Within PBEsol, a 4-atom Rh cluster on β-Si3N4(10-10) with 4.5 NH2 and 4.5 NH per nm² (lowest form found, unreacted with the surface) (remark: the same calculation in r2SCAN+rVV10 missed its lab check; an atom lies within the surface; may include a change of the surface itself) is found to have an Eb/n relative to isolated adatoms (positive = attractive) of 1.24 eV and an adatom detachment energy (one atom, final state an isolated adatom) of 2.65 eV.
Within r2SCAN+rVV10, a 3-atom W cluster on bare Ti-terminated TiN(111) (putative global minimum, unreacted with the surface) (remark: this method missed its lab check; the program warned about an electronic state; the slab's magnetism may be an artefact) is found to have an Eb/n relative to isolated adatoms (positive = attractive) of 1.07 eV and an adatom detachment energy (one atom, final state an isolated adatom) of 1.58 eV.
2-atom Bi cluster on H-passivated Si(111) with one H per surface Si atom (putative global minimum, unreacted with the surface) was studied in HSE06+D3(BJ)//r2SCAN+rVV10 (remark: the same calculation in r2SCAN+rVV10 missed its lab check; rests on an intact structure that is metastable against reacting with the surface), where its Eb/n relative to isolated adatoms (positive = attractive) equals 1.09 eV and its adatom detachment energy (one atom, final state an isolated adatom) equals 2.17 eV.
Within RPBE, cluster of 6 Ti atoms on W(110) (putative global minimum, unreacted with the surface) (remark: the same calculation in r2SCAN+rVV10 missed its lab check) is found to have an Eb/n relative to isolated adatoms (positive = attractive) of 0.28 eV, an adatom detachment energy (one atom, final state an isolated adatom) of 0.40 eV, an excess energy per atom relative to the bulk metal of -0.39 eV, a mean adsorption energy per atom relative to free atoms (positive = exothermic) of 5.21 eV, a fragmentation energy into adsorbed clusters of 4 and 2 atoms of 0.51 eV and a fragmentation energy into adsorbed clusters of 3 and 3 atoms of 0.57 eV.
Co_3 on α-cristobalite SiO₂(101) with 4.9 F/nm² (putative global minimum, unreacted with the surface) was studied in r2SCAN+rVV10 (remark: this method missed its lab check; rests on an intact structure that is metastable against reacting with the surface; the flat form isn't level), where its Eb/n relative to isolated adatoms (positive = attractive) equals 1.55 eV, its adatom detachment energy (one atom, final state an isolated adatom) equals 2.32 eV and its mean adsorption energy per atom relative to free atoms (positive = exothermic) equals 1.82 eV.
Within r2SCAN+rVV10, copper cluster (n = 6) on a bare TiC(100) substrate (putative global minimum, unreacted with the surface) (remark: this method missed its lab check) is found to have an Eb/n relative to isolated adatoms (positive = attractive) of 0.81 eV, an adatom detachment energy (one atom, final state an isolated adatom) of 1.19 eV, an excess energy per atom relative to the bulk metal of 0.71 eV, a mean adsorption energy per atom relative to free atoms (positive = exothermic) of 3.42 eV, a fragmentation energy into adsorbed clusters of 4 and 2 atoms of 1.12 eV and a fragmentation energy into adsorbed clusters of 3 and 3 atoms of 1.24 eV.
Within PBEsol, 3-atom Co cluster on the unpassivated (001) surface of β-Mo₂N-type tetragonal W₂N (most stable structure found, including reactions with the surface) (remark: the same calculation in r2SCAN+rVV10 missed its lab check; it reacts with the surface, and a lower structure may well be missing; its magnetic state differs between methods; the surface is metastable, as it has a lower form) is found to have an Eb/n relative to isolated adatoms (positive = attractive) of 0.05 eV, an excess energy per atom relative to the bulk metal of -0.22 eV and a mean adsorption energy per atom relative to free atoms (positive = exothermic) of 6.04 eV.
Cu_2 cluster on the clean m-HfO₂(1̄11) surface (putative global minimum, unreacted with the surface) was studied in rev-vdW-DF2 (remark: the same calculation in r2SCAN+rVV10 missed its lab check), where its Eb/n relative to isolated adatoms (positive = attractive) equals 0.89 eV, its adatom detachment energy (one atom, final state an isolated adatom) equals 1.79 eV, its excess energy per atom relative to the bulk metal equals 1.44 eV and its mean adsorption energy per atom relative to free atoms (positive = exothermic) equals 2.16 eV.
Within RPBE, a 6-atom Cu cluster on bare W-terminated WC(0001) (putative global minimum, unreacted with the surface) (remark: the same calculation in r2SCAN+rVV10 missed its lab check; a larger cell may hold a lower, longer shape) is found to have an Eb/n relative to isolated adatoms (positive = attractive) of 0.17 eV, an adatom detachment energy (one atom, final state an isolated adatom) of 0.19 eV, an excess energy per atom relative to the bulk metal of -0.04 eV, a mean adsorption energy per atom relative to free atoms (positive = exothermic) of 3.08 eV, a fragmentation energy into adsorbed clusters of 4 and 2 atoms of 0.49 eV and a fragmentation energy into adsorbed clusters of 3 and 3 atoms of 0.37 eV.
Ru(0001)-supported Ru4 cluster (putative global minimum, unreacted with the surface) was studied in PBEsol (remark: the same calculation in r2SCAN+rVV10 missed its lab check; a larger cell may hold a lower, longer shape), where its Eb/n relative to isolated adatoms (positive = attractive) equals 0.46 eV, its adatom detachment energy (one atom, final state an isolated adatom) equals 0.62 eV, its excess energy per atom relative to the bulk metal equals 1.06 eV, its mean adsorption energy per atom relative to free atoms (positive = exothermic) equals 6.71 eV and its fragmentation energy into adsorbed clusters of 2 and 2 atoms equals 1.18 eV.
an adsorbed Ir 5-mer on clean rutile-type TiO₂(110) (putative global minimum, unreacted with the surface) was studied in PBEsol (remark: the same calculation in r2SCAN+rVV10 missed its lab check; depends on the slab's thickness), where its Eb/n relative to isolated adatoms (positive = attractive) equals 2.49 eV, its adatom detachment energy (one atom, final state an isolated adatom) equals 3.37 eV, its excess energy per atom relative to the bulk metal equals 2.63 eV, its mean adsorption energy per atom relative to free atoms (positive = exothermic) equals 5.75 eV and its fragmentation energy into adsorbed clusters of 3 and 2 atoms equals 3.73 eV.
Within r2SCAN+rVV10, Ru_2 cluster on graphene (putative global minimum, unreacted with the surface) (remark: this method missed its lab check) is found to have an Eb/n relative to isolated adatoms (positive = attractive) of 0.82 eV, an adatom detachment energy (one atom, final state an isolated adatom) of 1.64 eV, an excess energy per atom relative to the bulk metal of 4.45 eV and a mean adsorption energy per atom relative to free atoms (positive = exothermic) of 2.22 eV.
a 6-atom Mg cluster on monolayer WSe2 (lowest form found, unreacted with the surface) was studied in HSE06+D3(BJ)//r2SCAN+rVV10 (remark: the same calculation in r2SCAN+rVV10 missed its lab check; rests on an intact structure that is metastable against reacting with the surface; the program warned about an electronic state), where its Eb/n relative to isolated adatoms (positive = attractive) equals 0.47 eV.
cluster of 4 Pd atoms on Cu(100) (putative global minimum, unreacted with the surface) was studied in PBEsol (remark: the same calculation in r2SCAN+rVV10 missed its lab check; a larger cell may hold a lower, longer shape), where its Eb/n relative to isolated adatoms (positive = attractive) equals 0.27 eV, its adatom detachment energy (one atom, final state an isolated adatom) equals 0.43 eV, its excess energy per atom relative to the bulk metal equals 0.26 eV, its mean adsorption energy per atom relative to free atoms (positive = exothermic) equals 4.19 eV and its fragmentation energy into adsorbed clusters of 2 and 2 atoms equals 0.52 eV.
Within RPBE, iridium cluster (n = 6) on a bare NiAl(110) substrate (putative global minimum, unreacted with the surface) (remark: the same calculation in r2SCAN+rVV10 missed its lab check; a larger cell may hold a lower, longer shape; rests on an intact structure that is metastable against reacting with the surface) is found to have an Eb/n relative to isolated adatoms (positive = attractive) of 0.63 eV, an adatom detachment energy (one atom, final state an isolated adatom) of 1.18 eV, an excess energy per atom relative to the bulk metal of 0.95 eV, a mean adsorption energy per atom relative to free atoms (positive = exothermic) of 5.58 eV, a fragmentation energy into adsorbed clusters of 4 and 2 atoms of 1.49 eV and a fragmentation energy into adsorbed clusters of 3 and 3 atoms of 1.16 eV.
Within RPBE, cluster of 6 Ag atoms on Pt(111) (putative global minimum, unreacted with the surface) (remark: the same calculation in r2SCAN+rVV10 missed its lab check) is found to have an Eb/n relative to isolated adatoms (positive = attractive) of 0.04 eV, an adatom detachment energy (one atom, final state an isolated adatom) of 0.08 eV, an excess energy per atom relative to the bulk metal of -0.13 eV, a mean adsorption energy per atom relative to free atoms (positive = exothermic) of 2.15 eV, a fragmentation energy into adsorbed clusters of 4 and 2 atoms of 0.18 eV and a fragmentation energy into adsorbed clusters of 3 and 3 atoms of 0.14 eV.